DFT results

[HSE06-D3//r2SCAN+rVV10] adsorbed BH3 on TMS-capped α-cristobalite SiO2(101), 2.4 O-TMS/nm² and 2.4 OH/nm², coverage 0.61 per nm², reacted: BCH6 (with CH3 from the surface, on Si) (remark: not checked against measurements; one of several forms of this termination; counts from the monomer, though the vapour can be largely dimers; other products may be lower): reactive adsorption energy relative to the gas-phase molecule (negative = exothermic) = -0.96 eV
[r2SCAN+rVV10] H2 adsorbed on the clean Ru(0001) surface, coverage 0.99 per nm², reacted: split into 2 × H (on Ru), 1 H-H bond opened (remark: this method missed its lab check; other products may be lower): reactive adsorption energy relative to the gas-phase molecule (negative = exothermic) = -1.41 eV
[rev-vdW-DF2] N2O adsorbed on bare Cu(111), coverage 1.14 per nm², reacted: split into N2 (on Cu) and O (on Cu), 1 N-O bond opened (remark: the same calculation in r2SCAN+rVV10 missed its lab check; other products may be lower): reactive adsorption energy relative to the gas-phase molecule (negative = exothermic) = -2.16 eV
[RPBE-D3//r2SCAN+rVV10] ZrCl4 adsorbed on the hydroxylated bixbyite Y2O3 (111) surface (3.1 bridging OH nm⁻²), coverage 0.52 per nm², reacted: split into ZrCl3 (on O and Y) and Cl (on Y), 1 Zr-Cl bond opened (remark: not checked against measurements; other products may be lower): reactive adsorption energy relative to the gas-phase molecule (negative = exothermic) = -4.27 eV
[r2SCAN+rVV10] Sn(NMe2)4 adsorbed on bare Si(100), with buckled dimers (p(2×2)), coverage 0.85 per nm², reacted: split into SnC6H18N3 (on Si) and C2H6N (on Si), 1 Sn-N bond opened (remark: this method missed its lab check; other products may be lower): reactive adsorption energy relative to the gas-phase molecule (negative = exothermic) = -6.16 eV
[RPBE-D3//r2SCAN+rVV10] RuO4 on Cl-terminated Si0.5Ge0.5(100)-(2×1), with one Cl per dimer atom, coverage 0.82 per nm², reacted: split into RuO2 (on Ge and Si), O (on Ge and Si) and O (on Si), 2 Ru-O bonds opened (remark: not checked against measurements; one random arrangement of the alloy; other products may be lower): reactive adsorption energy relative to the gas-phase molecule (negative = exothermic) = -4.14 eV
[RPBE-D3//r2SCAN+rVV10] Hf(NMe2)4 adsorbed on hydroxylated anatase TiO2(001), with 4.7 terminal OH per nm², coverage 0.78 per nm², reacted: HfC8H25N4 (with H from the surface, on O and Ti) (remark: not checked against measurements; the real surface's reconstruction is left out; other products may be lower): reactive adsorption energy relative to the gas-phase molecule (negative = exothermic) = -2.24 eV
[r2SCAN+rVV10] H2S adsorbed on hydroxylated α-Al2O3(1-102), with 4.1 terminal OH and 4.1 bridging OH per nm², coverage 0.82 per nm², reacted: split into SH (on Al) and H (on O), 1 S-H bond opened (remark: not checked against measurements; other products may be lower): reactive adsorption energy relative to the gas-phase molecule (negative = exothermic) = -1.61 eV
[vdW-DF2] trifluoroacetylacetone (enol) adsorbed on bare TiN(100), coverage 0.86 per nm², reacted: split into C5H5O2F2 (on Ti) and F (on Ti), 1 C-F bond opened (remark: the same calculation in r2SCAN+rVV10 missed its lab check; other products may be lower): reactive adsorption energy relative to the gas-phase molecule (negative = exothermic) = -3.81 eV
[rev-vdW-DF2] (CH3)2AlCl adsorbed on unterminated Nb(110), coverage 0.81 per nm², reacted: split into AlCH3 (on Nb), CH3 (on Nb) and Cl (on Nb), 1 Al-C and 1 Al-Cl bonds opened (remark: the same calculation in r2SCAN+rVV10 missed its lab check; counts from the monomer, though the vapour can be largely dimers; other products may be lower): reactive adsorption energy relative to the gas-phase molecule (negative = exothermic) = -3.16 eV
[HSE06-D3//r2SCAN+rVV10] CO2 adsorbed on hydroxylated monoclinic HfO2(-111), with 2.3 terminal OH and 2.3 bridging OH per nm², coverage 0.76 per nm², reacted: CHO3 (with OH from the surface, on Hf) (remark: not checked against measurements; other products may be lower): reactive adsorption energy relative to the gas-phase molecule (negative = exothermic) = -1.24 eV
[ωB97M-V//r2SCAN+rVV10] SiCl4 on fluorinated rutile SnO2(110) (4.7 terminal F and 4.7 bridging F per nm²), coverage 0.78 per nm², reacted: split into SiFCl3 (with F from the surface, unbound) and Cl (on Sn), 1 Si-Cl bond opened (remark: not checked against measurements; depends on the slab's thickness; other products may be lower): reactive adsorption energy relative to the gas-phase molecule (negative = exothermic) = -1.28 eV
[RPBE-D3//r2SCAN+rVV10] HfI4 adsorbed at the a-Si3N4 surface with 4.3 nm⁻² NH2 and 4.3 nm⁻² NH, coverage 0.86 per nm², reacted: split into HfI3 (on N) and I (on Si), 1 Hf-I bond opened (remark: not checked against measurements; one small patch, and a learned potential made the glass; the surface is metastable, as it has a lower form; other products may be lower): reactive adsorption energy relative to the gas-phase molecule (negative = exothermic) = -2.11 eV
[ωB97M-V//r2SCAN+rVV10] adsorbed N2O on an isolated S-deficient MoS2 monolayer, one out of every 16 upper-face S atoms being absent, coverage 0.72 per nm², reacted: split into N2 (unbound) and O (on Mo), 1 N-O bond opened (remark: not checked against measurements; other products may be lower): reactive adsorption energy relative to the gas-phase molecule (negative = exothermic) = -5.53 eV
[optB88-vdW] Cl2 on unpassivated C54-TiSi2(001), coverage 0.64 per nm², reacted: split into 2 × Cl (on Ti), 1 Cl-Cl bond opened (remark: not checked against measurements; the thin slab distorts; the surface is metastable, as it has a lower form): reactive adsorption energy relative to the gas-phase molecule (negative = exothermic) = -5.79 eV
[r2SCAN+rVV10] adsorbed W(CO)6 on clean CoSi2(111) with a Si–Co–Si triple layer as the outermost layer, coverage 0.91 per nm², reacted: split into WC5O5 (on Co and Si) and CO (on Co), 1 W-C bond opened (remark: not checked against measurements; other products may be lower): reactive adsorption energy relative to the gas-phase molecule (negative = exothermic) = -2.24 eV
[HSE06-D3//r2SCAN+rVV10] Hf(NMe2)4 adsorbed on hydroxylated bixbyite In2O3(111), with 3.4 bridging OH per nm², coverage 0.56 per nm², reacted: HfC8H25N4 (with H from the surface, on In and O) (remark: not checked against measurements; other products may be lower): reactive adsorption energy relative to the gas-phase molecule (negative = exothermic) = -2.68 eV
[rev-vdW-DF2] SiMeCl3 adsorbed on Ir(111), with a quarter layer of O in fcc hollows (2×2), coverage 0.98 per nm², reacted: split into SiCH3Cl2 (on Ir and O) and Cl (on Ir), 1 Si-Cl bond opened (remark: not checked against measurements; other products may be lower): reactive adsorption energy relative to the gas-phase molecule (negative = exothermic) = -1.81 eV
[RPBE-D3//r2SCAN+rVV10] SiHMe3 adsorbed on fluorinated β-Ga2O3(010), with 2.9 terminal F and 8.7 bridging F per nm², coverage 0.73 per nm², reacted: split into SiC3H9 (on F) and H (on Ga), 1 Si-H bond opened (remark: not checked against measurements; the surface is metastable, as it has a lower form; other products may be lower): reactive adsorption energy relative to the gas-phase molecule (negative = exothermic) = -1.61 eV
[rev-vdW-DF2//r2SCAN+rVV10] adsorbed SiHCl3 on bare amorphous InGaZnO4, coverage 0.86 per nm², reacted: split into SiHCl2 (on O and Zn) and Cl (on Ga), 1 Si-Cl bond opened (remark: not checked against measurements; one small patch, and a learned potential made the glass; other products may be lower): reactive adsorption energy relative to the gas-phase molecule (negative = exothermic) = -2.66 eV
[HSE06-D3//r2SCAN+rVV10] OH adsorbed on GaN(0001), with OH on three in four of the top Ga atoms and H2O on the rest, coverage 0.95 per nm², reacted: OH2 (with H from the surface, unbound) (remark: not checked against measurements; the slab has an unscreened polarization field; the surface is metastable, as it has a lower form; other products may be lower): reactive adsorption energy relative to the gas-phase molecule (negative = exothermic) = -0.53 eV